Computed values

beta-AlLuB₄ (geometry optimized at the r²SCAN level, axis convention c < a < b) was studied in r2SCAN with spin–orbit coupling + Boltzmann transport with a constant mean free path (remark: the same calculation in r2SCAN missed its lab check; so anisotropic that a polycrystal's value can lie far from the mean), where its Hall carrier concentration nH at 295 K (from the magnitude of the mean RH) equals 5.86 ×10²² cm⁻³ and its Hall-effect mobility at 295 K per nm of carrier mean free path equals 0.487 cm²/Vs.

Within LAK + Boltzmann transport with a constant mean free path, ThCr2Si2-type SrCo2Si2 (space group I4/mmm) (r2SCAN structure) (remark: the same calculation in r2SCAN missed its lab check; the mean Hall coefficient's sign depends on the scattering that is assumed) is found to have a Hall carrier concentration nH at 295 K (from the magnitude of the mean RH) of 7.48 ×10²² cm⁻³ and a Hall-effect mobility at 295 K per nm of carrier mean free path of 0.389 cm²/Vs.

Within r2SCAN with spin–orbit coupling + Boltzmann transport with a constant mean free path, RhLi₄H₅ (space group #139) (r²SCAN geometry) (remark: the same calculation in r2SCAN missed its lab check) is found to have a Hall carrier concentration nH at 295 K (from the magnitude of the mean RH) of 2.94 ×10²² cm⁻³ and a Hall-effect mobility at 295 K per nm of carrier mean free path of 1.17 cm²/Vs.

LuPdGa2 (space group Cmcm) (r2SCAN structure, axes a < c < b) was studied in LAK + Boltzmann transport with a constant mean free path (remark: the same calculation in r2SCAN missed its lab check), where its Hall carrier concentration nH at 295 K (from the magnitude of the mean RH) equals 1.58 ×10²² cm⁻³ and its Hall-effect mobility at 295 K per nm of carrier mean free path equals 2.60 cm²/Vs.

Within LAK + Boltzmann transport with a constant mean free path, AuMg₃ (space group #165) (r²SCAN geometry) (remark: the same calculation in r2SCAN missed its lab check) is found to have a Hall carrier concentration nH at 295 K (from the magnitude of the mean RH) of 35.2 ×10²² cm⁻³ and a Hall-effect mobility at 295 K per nm of carrier mean free path of 0.108 cm²/Vs.

Within HSE06 + Boltzmann transport with a constant mean free path, ZrPdSb (space group Pnma) (r2SCAN structure, axes b < a < c) (remark: the same calculation in r2SCAN missed its lab check) is found to have a Hall carrier concentration nH at 295 K (from the magnitude of the mean RH) of 0.666 ×10²² cm⁻³ and a Hall-effect mobility at 295 K per nm of carrier mean free path of 3.32 cm²/Vs.

Within r2SCAN with spin–orbit coupling + Boltzmann transport with a constant mean free path, Mo₆AgS₈ Chevrel phase (r²SCAN geometry) (remark: the same calculation in r2SCAN missed its lab check) is found to have a Hall carrier concentration nH at 295 K (from the magnitude of the mean RH) of 8.09 ×10²² cm⁻³ and a Hall-effect mobility at 295 K per nm of carrier mean free path of 0.213 cm²/Vs.

Within LAK + Boltzmann transport with a constant mean free path, Au (r²SCAN geometry) (remark: the same calculation in r2SCAN missed its lab check) is found to have a Hall carrier concentration nH at 295 K (from the magnitude of the mean RH) of 8.41 ×10²² cm⁻³ and a Hall-effect mobility at 295 K per nm of carrier mean free path of 0.872 cm²/Vs.

Within HSE06 + Boltzmann transport with a constant mean free path, AlPdLu (space group #189) (r²SCAN geometry) (remark: the same calculation in r2SCAN missed its lab check; so anisotropic that a polycrystal's value can lie far from the mean) is found to have a Hall carrier concentration nH at 295 K (from the magnitude of the mean RH) of 9.29 ×10²² cm⁻³ and a Hall-effect mobility at 295 K per nm of carrier mean free path of 0.546 cm²/Vs.

Within PBEsol + Boltzmann transport with a constant mean free path, YPt2Si (space group Pnma) (r2SCAN structure, axes c < b < a) (remark: the same calculation in r2SCAN missed its lab check) is found to have a Hall carrier concentration nH at 295 K (from the magnitude of the mean RH) of 1.25 ×10²² cm⁻³ and a Hall-effect mobility at 295 K per nm of carrier mean free path of 2.09 cm²/Vs.

Rh₂KAs₂ (space group #139) (r²SCAN geometry) was studied in LAK + Boltzmann transport with a constant mean free path (remark: the same calculation in r2SCAN missed its lab check; so anisotropic that a polycrystal's value can lie far from the mean), where its Hall carrier concentration nH at 295 K (from the magnitude of the mean RH) equals 0.820 ×10²² cm⁻³ and its Hall-effect mobility at 295 K per nm of carrier mean free path equals 3.04 cm²/Vs.

Sn₃Pd (space group #64) (r2SCAN-optimized geometry with lattice parameters b < c < a) was studied in r2SCAN with spin–orbit coupling + Boltzmann transport with a constant mean free path (remark: the same calculation in r2SCAN missed its lab check), where its Hall carrier concentration nH at 295 K (from the magnitude of the mean RH) equals 4.83 ×10²² cm⁻³ and its Hall-effect mobility at 295 K per nm of carrier mean free path equals 0.669 cm²/Vs.

Within PBEsol + Boltzmann transport with a constant mean free path, Ga₃Hf₂ (space group #43) (geometry optimized at the r²SCAN level, axis convention c < a < b) (remark: the same calculation in r2SCAN missed its lab check) is found to have a Hall carrier concentration nH at 295 K (from the magnitude of the mean RH) of 1.43 ×10²² cm⁻³ and a Hall-effect mobility at 295 K per nm of carrier mean free path of 2.33 cm²/Vs.

Ga₈Ag₃Y₃ (space group #71) (r²SCAN geometry, a < b < c setting) was studied in r2SCAN + Boltzmann transport with a constant mean free path (remark: this method missed its lab check), where its Hall carrier concentration nH at 295 K (from the magnitude of the mean RH) equals 0.475 ×10²² cm⁻³ and its Hall-effect mobility at 295 K per nm of carrier mean free path equals 3.96 cm²/Vs.

Within LAK + Boltzmann transport with a constant mean free path, Ir₂BaB₂ (space group #139) (r²SCAN geometry) (remark: the same calculation in r2SCAN missed its lab check) is found to have a Hall carrier concentration nH at 295 K (from the magnitude of the mean RH) of 2.85 ×10²² cm⁻³ and a Hall-effect mobility at 295 K per nm of carrier mean free path of 0.818 cm²/Vs.

Within r2SCAN + Boltzmann transport with a constant mean free path, LuRu3B2 (space group P6/mmm) (r2SCAN structure) (remark: this method missed its lab check; the bands' parts of the mean Hall coefficient nearly cancel, so unequal scattering could change even its sign) is found to have a Hall carrier concentration nH at 295 K (from the magnitude of the mean RH) of 9.64 ×10²² cm⁻³ and a Hall-effect mobility at 295 K per nm of carrier mean free path of 0.581 cm²/Vs.